DFT results

crystal  space group  system  method  remark  result  measured
C6H6IP  P21/m  -  r2SCAN+D3(BJ)-ATM  -  hole mass (harmonic mean over directions) 3.056 m_e  -
tetragonal ordered CdS₀.₂₅Se₀.₅Te₀.₂₅  I4̄2m, no. 121  -  r2SCAN  -  hole mass (harmonic mean over directions) 0.263 m_e; shear modulus (Hill average) 15.39 GPa; Young's modulus (Hill average) 41.93 GPa; elastic constant C11 62.57 GPa; elastic constant C12 44.95 GPa  -
Ruddlesden-Popper Ba₂ZrO₄  -  sheared by +1.5% between the [001] and [100] axes  LDA  doubtful  hole mass (harmonic mean over directions) 1.438 m_e  -
orthorhombic Pb₃STe₂  Immm, no. 71  +3% isotropic strain within the (010) plane  mTASK  -  hole mass (harmonic mean over directions) 0.162 m_e  -
monoclinic C₁₈H₁₆S₂  P2₁/c, no. 14  -  HSEsol  doubtful  hole mass (harmonic mean over directions) 2.570 m_e  -
monoclinic CH₃F  P2₁/c, no. 14  external pressure of 2 GPa  r2SCAN+D3(BJ)  doubtful: the cells may differ in a second way, such as a distortion that only some of them made, so their differences needn't come from the stated change  hole mass (harmonic mean over directions) 2.049 m_e  -
cubic Ba₂SrUO₆  Fm3̄m, no. 225  -  PBEsol  doubtful  hole mass (harmonic mean over directions) 1.463 m_e  -
rhombohedral MgGeO₃  R3, no. 146  88% unlike-species pairs, R3 ordering  r2SCAN  doubtful  hole mass (harmonic mean over directions) 2.402 m_e  -
tetragonal RbNa₂MnO₄  I4̄, no. 82  keeping the RbNa₂ReO₄ lattice  PBEsol  doubtful  hole mass (harmonic mean over directions) 3.893 m_e  -
orthorhombic Sn₂MgO₃  Pmn2₁, no. 31  -1% isotropic strain within the (001) plane  PBEsol  -  hole mass (harmonic mean over directions) 0.418 m_e; median energy of the optical transitions 3.323 eV; energy relative to the unstrained cell 0.857 meV/atom; mean in-plane stress, positive in tension -0.638 GPa  -
InSnCrF6  P3  -  N12  -  hole mass (harmonic mean over directions) 4.531 m_e; largest spin moment on one atom 2.781 μB  -
rock-salt SrO  Fm-3m  +1% biaxial strain in the (110) plane  optB86b-vdW  -  hole mass (harmonic mean over directions) 0.840 m_e  -
triclinic C₅H₃BrN₂Se₂  P1, no. 1  external pressure of 4 GPa  rVV10  -  hole mass (harmonic mean over directions) 1.208 m_e  -
cubic Kr  Fm3̄m, no. 225  external pressure of 1 GPa  LDA+SOC  -  hole mass (harmonic mean over directions) 1.559 m_e  -
Al5GaP5As  P1  -  PBEsol  -  hole mass (harmonic mean over directions) 0.303 m_e  -
triclinic C₂₀H₁₇N₃O₃  P1, no. 1  external pressure of 4 GPa  TPSS  doubtful  hole mass (harmonic mean over directions) 5.035 m_e  -
cubic CsMnBr₃  Pm3̄m, no. 221  -  GAM  doubtful  hole mass (harmonic mean over directions) 0.835 m_e  -
trigonal InAl₅P₂As₄  P3m1, no. 156  external pressure of 0.5 GPa  PBEsol  -  hole mass (harmonic mean over directions) 0.266 m_e  -
monoclinic BaTa₂Se₂S₄  Cm, no. 8  external pressure of 2 GPa  r2SCAN  -  hole mass (harmonic mean over directions) 0.482 m_e  -
vacancy-ordered double perovskite Rb₂SeBr₆  Fm3̄m, no. 225  +2.4% [111] uniaxial strain  PBEsol  doubtful  hole mass (harmonic mean over directions) 1.013 m_e  -
wurtzite ZnO  P6₃mc, no. 186  +2.4% isotropic strain within the (101̄0) plane  PBEsol  -  hole mass (harmonic mean over directions) 0.386 m_e; energy relative to the unstrained cell 6.900 meV/atom; mean in-plane stress, positive in tension 4.513 GPa  unstrained ZnO (wurtzite, P63mc): hole mass 0.59 m_e
C14H12N2O4  P-1  at 1.5 GPa  PBEsol+D3(BJ)  doubtful: the cell's symmetry or starting geometry may have kept it from a lower structure  hole mass (harmonic mean over directions) 3.806 m_e  -
C5FeO5  C2/c  at 1 GPa  LDA+U  doubtful  hole mass (harmonic mean over directions) 5.221 m_e  -
trigonal Cu₃VO₄  P3̄m1, no. 164  -  rev-vdW-DF2  doubtful  hole mass (harmonic mean over directions) 3.557 m_e  -